Computed values

At the r2SCAN level, Rb₂GdYO₄ [P3̄m1, No. 164] shows a net magnetic moment of 0.0 μB per atom.
At the r2SCAN level, NbV5Mn6 [Cmmm] shows a net magnetic moment of 0.2 μB per atom.
At the r2SCAN level, MoFeAl2 [P4/mmm] shows a net magnetic moment of 0.0 μB per atom.
According to r2SCAN, Ba₇Sn₃O₂ [Cmmm, No. 65] has a net magnetic moment of 0.0 μB per atom.